{"compound": "tetragonal MgCdZn2O4", "space_group": "P-42m", "method": "DFT (PBEsol)", "remark": "without LO-TO splitting", "highest zone-center phonon frequency [cm-1]": 513}